OH-covered monoclinic HfO2(-111) (2.3 terminal OH nm⁻², 2.3 bridging OH nm⁻²), band of the bend of OH bonded to two Hf (the lower in wavenumber of 2 such; 2 modes per cell) at the reacting site before the step O-H* + WF6 → O-WF5* + HF, 1.3 nm² cell by r2SCAN+rVV10 (remark: such values missed their lab check in r2SCAN+rVV10) → ν̃_harm of the band's lowest-wavenumber component 923 cm⁻¹, upper end of the band's harmonic frequency range 943 cm⁻¹
α-cristobalite SiO2(101) with a single-silanol density of 4.9 nm⁻², band of the antisymmetric deformation of CH3 bonded to O (4 modes per cell) at the reacting site after the step O-H* + SiPh(OMe)3 → O-SiPh(OMe)2* + MeOH, 1.6 nm² cell by r2SCAN+rVV10 (remark: such values missed their lab check in r2SCAN+rVV10; the product may have lower forms) → ν̃_harm of the band's lowest-wavenumber component 1480 cm⁻¹, upper end of the band's harmonic frequency range 1490 cm⁻¹
(0001) face of beta-Si3N4 carrying 6.0 NH2 sites and 6.0 NH sites per nm², band of the bend of CH bonded to two C and Hf (mixed with the C-C stretch of CH bonded to two C and Hf; the 2nd highest in wavenumber of 5 such; 2 modes per cell) at the reacting site after the step N-H* + HfCp(NMe2)3 → N-Hf(C5H5)(NMe2)2* + HNMe2, 1.5 nm² cell by r2SCAN+rVV10 (remark: such values missed their lab check in r2SCAN+rVV10; the product may have lower forms) → ν̃_harm of the band's lowest-wavenumber component 1075 cm⁻¹, upper end of the band's harmonic frequency range 1081 cm⁻¹
Si(111):H with one H on every atop site, band of the antisymmetric C-H stretch of CH3 bonded to C (6 modes per cell) at the reacting site after the step Si-H* + Hf(NEtMe)4 → Si-Hf(NEtMe)3* + HNEtMe, 1.2 nm² cell by r2SCAN+rVV10 (remark: the product may have lower forms) → ν̃_harm of the band's lowest-wavenumber component 3085 cm⁻¹, upper end of the band's harmonic frequency range 3096 cm⁻¹, harmonic frequency (E ⊥ surface) 3087 cm⁻¹, harmonic frequency ω as probed by a surface-parallel IR field 3092 cm⁻¹
hydroxylated α-Al2O3(0001) surface with 15.3 bridging OH groups per nm², band of the Si-H stretch of SiH2 bonded to Cl and O (2 modes per cell) at the reacting site after the step O-H* + SiH2Cl2 → O-SiH2Cl* + HCl, 1.4 nm² cell by r2SCAN+rVV10 (remark: such values missed their lab check in r2SCAN+rVV10; the product may have lower forms) → ν̃_harm of the band's lowest-wavenumber component 2214 cm⁻¹, upper end of the band's harmonic frequency range 2243 cm⁻¹, harmonic frequency (E ⊥ surface) 2241 cm⁻¹, harmonic frequency ω as probed by a surface-parallel IR field 2225 cm⁻¹
(OH + H)/Ge(100)-(2×1) with one pair on every dimer and all pairs oriented alike along the row, band of the Ge-O stretch of OH bonded to Ge (2 modes per cell) at the reacting site before the step O-H* + Hf(NEtMe)4 → O-Hf(NEtMe)3* + HNEtMe, 1.3 nm² cell by r2SCAN+rVV10 → ν̃_harm of the band's lowest-wavenumber component 641 cm⁻¹, upper end of the band's harmonic frequency range 651 cm⁻¹
AlN(10-10) with NH2 and H coadsorbed one per site on all first-layer Al and N atoms respectively, band of the antisymmetric N-H stretch of weakly hydrogen-bonded NH2 bonded to Al (6 modes per cell) at the reacting site before the step N-H* + HfCl4 → N-HfCl3* + HCl, 0.9 nm² cell by r2SCAN+rVV10 → ν̃_harm of the band's lowest-wavenumber component 3554 cm⁻¹, upper end of the band's harmonic frequency range 3558 cm⁻¹
(000-1) face of 4H-SiC with each surface carbon capped by a single hydrogen atom, band of the C-H stretch of CH bonded to three Si (12 modes per cell), 1.0 nm² cell by r2SCAN+rVV10 → ν̃_harm of the band's lowest-wavenumber component 2981 cm⁻¹, upper end of the band's harmonic frequency range 2986 cm⁻¹